We ran RPBE on rescaled r²SCAN geometries on a free-standing 0.42 nm diameter [110] nanowire of TaN in Fm-3m (4 atoms per repeat, as Ta2N2) (remark: this method missed its lab check on elements' work functions) and found that its work function Φ is 3.99 eV. When a free-standing 0.79 nm thick (0001) film of Co in P6₃/mmc (4 atomic layers, with 9.6 N atoms/nm² adsorbed in an ordered layer on the top face) is calculated with r²SCAN on rescaled PBEsol geometries (remark: this method missed its lab check on elements' work functions), the work function Φ averaged over both faces is 5.63 eV. We ran RPBE//r²SCAN+rVV10 on O-precovered W(110) (θ_O = 0.5 ML, 2×1, threefold hollows) after Cl adsorption to a coverage of 3.5 nm⁻² (1.13 nm² cell) (remark: r2SCAN+rVV10 missed its lab check on level shifts) and found that its WF is 4.77 eV and its Φ(modified) − Φ(unmodified) is -0.07 eV. We ran r²SCAN+rVV10 on initially bare HfN(100), after adsorbing 2.5 F per nm² (0.81 nm² cell) and found that its WF is 3.68 eV and its Φ(modified) − Φ(unmodified) is 1.23 eV. When initially bare Rh(111), after adsorbing 1.3 F per nm² (0.75 nm² cell) is calculated with RPBE//r²SCAN+rVV10 (remark: its electronic state is in doubt; r2SCAN+rVV10 missed its lab check on level shifts; r2SCAN+rVV10's magnetism here may be an artefact), the WF is 5.19 eV and the Φ(modified) − Φ(unmodified) is 0.20 eV. We ran RPBE on rescaled r²SCAN geometries on a free-standing 1.15 nm diameter [100] nanowire of Al3Hf in I4/mmm (D022 structure, 24 atoms per repeat, as Al18Hf6) (remark: this method missed its lab check on elements' work functions; partly reconstructed from the ideal cut) and found that its work function Φ is 3.79 eV. We ran RPBE on rescaled r²SCAN geometries on a free-standing 1.25 nm diameter [0001] nanowire of Pd₂Al₃ in P-3m1 (40 atoms per repeat, as Al24Pd16) (remark: this method missed its lab check on elements' work functions) and found that its work function Φ is 4.42 eV. When a free-standing 1.24 nm thick (111) film of TiSi₂ in Fddd (with a the shortest axis and c the longest, 20 atomic layers, both faces Si-terminated and cut 0.28 Å above the next Si layer, with 4.4 H atoms/nm² adsorbed in an ordered layer on the top face) is calculated with RPBE on rescaled r²SCAN geometries (remark: this method missed its lab check on elements' work functions), the work function Φ averaged over both faces is 4.66 eV. When CH₃O* on Ir(100) (1.19 nm² cell) is calculated with rev-vdW-DF2, the eΦ at an adsorbate coverage of 5.0 per nm² is 3.85 eV, the average Bader charge per adsorbate at a coverage of 5.0 nm⁻² is -0.42 e, the eΦ at an adsorbate coverage of 6.7 per nm² is 3.67 eV, the average Bader charge per adsorbate at a coverage of 6.7 nm⁻² is -0.45 e, the eΦ at an adsorbate coverage of 7.6 per nm² is 3.53 eV and the average Bader charge per adsorbate at a coverage of 7.6 nm⁻² is -0.44 e. When bare Ru(10-10) following nitrogen adsorption, 8.7 × 10¹⁴ cm⁻² N added (0.92 nm² cell) is calculated with r²SCAN+rVV10 (remark: r2SCAN+rVV10's magnetism here may be an artefact; this method missed its lab check on level shifts), the WF is 5.87 eV and the Φ(modified) − Φ(unmodified) is 1.01 eV. We ran rev-vdW-DF2 on an adlayer of vtms on Al/Cu-terminated η2-CuAl(001) (axes b < c < a) (1.48 nm² cell, vtms: vinyltrimethylsilane, SiC5H12) (remark: the surface itself rearranges; a forced packing, past saturation) and found that its eΦ at an adsorbate coverage of 3.4 per nm² is 4.37 eV and its average Bader charge per adsorbate at a coverage of 3.4 nm⁻² is -1.22 e. We ran r2SCAN meta-GGA on a free-standing 1 nm diameter [0001] nanowire of Re in P6₃/mmc (24 atoms per repeat) (remark: this method missed its lab check on elements' work functions) and found that its work function Φ is 4.46 eV.